DFT results

crystal; space group; case; method; remark; result
Ta2N; No. 164; random distribution of nitrogen vacancies, 9% of N sites, equivalent to 3.0 per 100 total lattice sites, no thermal vibrations, isotropic average; PBEsol + Kubo-Greenwood; "not checked against measurements; over 15% unsure, as the sampled cells differ"; "residual resistivity ρ0 49.7 micro-ohm cm; ratio of residual resistivity ρ0 to defect content 16 μΩ cm per % of sites"
one Bi atom on free-standing monolayer InSe with one Se vacancy in the upper face; -; -; r²SCAN+rVV10; "this method missed its lab check; the path crosses beside the opening; may not be converged"; "transition-state energy for penetration relative to the free atom 0.82 eV; relative energy of the pass-through transition state (zero: Bi atom in its bulk) 3.37 eV; relative energy of the pass-through transition state (zero: adatom on pristine sheet) 1.10 eV"
the gas-phase dissociation TaCl4(OtBu) → TaCl3(OtBu) + Cl; -; -; B2GP-PLYP-D3(BJ)//ωB97X-D3(BJ); not checked against measurements; bond strength (BDE, 0 K) 4.04 eV
α-quartz SiO2; No. 154; nearest-neighbor As_Si–F_O pair, charge -1, spin 1/2, about C1 symmetry, nucleus: O with 2 Si at 1.61 Å, 3.53 Å from the atom with the most spin; HSE; this charge is never the stable one; site-projected net spin of p character (PAW sphere) 0.004 electrons